First-principles data

With DFT (PBEsol), we obtain for a neutral Cu interstitial in Ge9Si [R3m] (40-atom cell) a largest shift of a host atom of 0.056 Å. With DFT (PBEsol), we obtain for a neutral missing germanium atom (site 1 of 5) in CGe₇ [C2/m, monoclinic] (32-site supercell) a largest shift of a host atom of 0.701 Å. With DFT (PBE), we obtain for a neutral Cu interstitial in TaWSi2C4 [P3m1] (32-atom cell) a largest shift of a host atom of 0.284 Å. Calculations on a neutral native nitrogen interstitial in GaN [R-3m, rhombohedral] (28-site supercell) with DFT (PBEsol) yield a largest shift of a host atom of 0.296 Å.